Computed values

SiCN2 [Pmn21]; PBEsol+D3(BJ); calculated min. direct gap: 2.303 eV
WMoS3Se, two-dimensional (2D) nanosheet, in-plane uniaxial ε = -2%, ⊥ shortest lattice translation; DFT (r2SCAN) (remark: doubtful); ionisation energy: 6.06 eV
rhombohedral ZnMoO3 [No. 161]; PET-OMat-S (machine-learned potential); cell volume per atom: 11.5 A^3/atom
tetragonal RbGeO [No. 139]; DFT (PBEsol); E_form: -0.88 eV/atom
orthorhombic distrontium diborate (Sr2B2O5) [No. 71]; HSE06+BSE; binding energy Eb of the lowest-energy direct exciton: 0.968 eV; BSE refractive index at 589 nm: 1.653
CsLiInBi [R3m]; DFT (r2SCAN); min. optical phonon freq. at Γ (imag. as negative): 46.27 cm-1
Ti8Fe3Ag [P4/mmm]; PET-OMat-S (machine-learned potential) (remark: without LO-TO splitting); ω_max(Γ): 344 cm-1
monoclinic GaAlBP3 [No. 8]; MS0; E_form: -0.45 eV/atom
tetragonal K4Cd4As2BiSb [No. 107], ε_biax = -3.6% in the (110) plane; hybrid DFT (HSE06); calculated min. direct gap: 0.478 eV; strain-induced change in total energy: 15.88 meV atom⁻¹; ⟨σ∥⟩ (tension positive): -2.507 GPa
orthorhombic Ba2GaSb2 [No. 36]; DFT (r2SCAN); E_form: -0.94 eV/atom
rhombohedral Cs2InBiI6 [No. 146], applied [1-100]–[0001] shear of +2.25%; DFT (r2SCAN) (remark: doubtful: the cells may differ in a second way, such as a distortion that only some of them made, so their differences needn't come from the stated change); direction-averaged hole mass mh (harmonic mean): 0.069 m_0
triclinic C12H4I4O2S4 [No. 2], pressurized to 3 GPa; r2SCAN+D3(BJ); maximum first-shell bond length around sulfur: 1.720 Å; relative volume variation: -12.87 %
high-temperature cubic Ni3Sn, pressurized to 4 GPa; DFT-LDA; DOS near EF (about ±0.2 eV): 0.682 states/eV per atom; average vF: 4.754 10⁵ m/s
monoclinic BaSrPt2Al3 [No. 8]; DFT (PBEsol); E_form: -0.77 eV/atom
monoclinic Ge2H7NS [No. 9]; hybrid DFT (HSE06); calculated min. direct gap: 3.987 eV; direction-averaged hole mass mh (harmonic mean): 1.622 m_0
rhombohedral HfTa3O6 [No. 148]; hybrid DFT (HSE06); calculated min. direct gap: 2.245 eV
monoclinic CdMg4Se3Te2 [No. 8]; HISS; calculated band gap Eg: 2.79 eV
V4Mo3 [R-3m]; DFT (r2SCAN); lattice parameter a: 4.295 Å; c-axis lattice parameter: 18.68 Å; crystal density: 8.205 g/cc; mean nearest-neighbour distance: 2.624 Å
Rb2PbCl4 [C2/m]; DFT (PBEsol); bulk modulus B: 13 GPa
tetragonal La2Sn2O5Se2 [No. 139]; mBJ; median optical transition energy: 6.233 eV
triclinic ordered Zr0.5Ti0.5Si2 [No. 2], applied [100]–[010] shear of +4.5%; hybrid DFT (HSE06); DOS near EF (about ±0.4 eV): 0.232 states/eV per atom
Ca2Al2Se5 [P-3m1]; MN12-SX; calculated band gap Eg: 2.07 eV
trigonal PbAs4Se7 [No. 164]; r2SCAN+rVV10; direction-averaged hole mass mh (harmonic mean): 0.455 m_0
tetragonal Mg7NiO8 [No. 123]; DFT (PBEsol); calculated band gap Eg: 0.00 eV